DFT results

Q: What does HSE06 ΔSCF on r2SCAN+rVV10 geometries give for a surface Hf atom (bonded to 6 O; 0.9 Å below the adsorbate-free surface's top heavy atom) beside reacted iPrOH (split into C3H7O (on Hf) and H (on O)) on bare, unpassivated (001) surface of the monoclinic polymorph of HfO2 (adsorbed at a surface density of 0.95 × 10¹⁴ per cm²) (remark: its lab check passed, but had no case like this; the surface is metastable, as it has a lower form; other products may be lower; less sure for a transition metal in a compound)?
A: The Hf 4f7/2 CLS relative to the substrate component is 0.10 eV.